crystal & space group & functional & net moment [μB/atom] \\
\hline
CsTi$_2$Ir$_8$Sb$_2$ & Amm2 & r2SCAN & 0.00 \\
YAgHfSe$_4$ & P4$_1$22 & HSE06 & 0.00 \\
AuAl & P2$_1$/m & LDA & 0.00 \\
PtSe4 & P21/c & rev-vdW-DF2 & 0.00 \\